{"compound": "NiSi", "space_group": "Pnma", "system": "MnP-type structure, axes b < a < c, in shear on (010) along [100], other stresses relaxed", "method": "r²SCAN", "shortest Ni–Si bond length at peak stress among bonds present in the unstrained crystal [angstrom]": 2.25, "largest separation of initially neighbouring nickel and silicon atoms at the highest stress reached [angstrom]": 2.72, "minimum Si–Si distance at maximum stress among atoms that are neighbors in the unstrained crystal [angstrom]": 2.53, "maximum Si-Si distance at maximum stress among pairs that are neighbors at zero strain [angstrom]": 2.79, "minimum Ni–Ni distance at maximum stress among atoms that are neighbors in the unstrained crystal [angstrom]": 2.62, "maximum Ni-Ni distance at maximum stress among pairs that are neighbors at zero strain [angstrom]": 2.73}